Calculated properties

r2SCAN meta-GGA predicts that La2RuPd intermetallic [Amm2, No. 38] (remark: doubtful: two programs disagree under PBEsol) has a lattice parameter c of 10.29 angstrom and an average nearest-neighbour interatomic distance of 2.667 angstrom.

HSE06+D3 gives H6O2ICl [R3m, No. 160] (-2% biaxial strain parallel to (0001)) (remark: doubtful: two programs disagree under rVV10) a lattice parameter c of 21.11 angstrom.

HSE06 hybrid DFT gives RbCu3O2 (rubidium copper oxide) [P-3m1, No. 164] (remark: doubtful: two programs disagree under PBEsol) a lattice parameter c of 5.336 angstrom.

HSE06 hybrid DFT predicts that Be2CdZn2S5 [R3m] (+3% biaxial strain in the (11-20) plane) has a lattice parameter c of 47.89 angstrom, a ρ_calc of 3.618 g/cc, an average nearest-neighbour interatomic distance of 2.240 angstrom, a distance from beryllium to the closest atom in its first coordination shell of 2.110 angstrom, a maximum first-shell bond length around beryllium of 2.351 angstrom and a relative change in the (11-20) interplanar spacing of -2.073 %.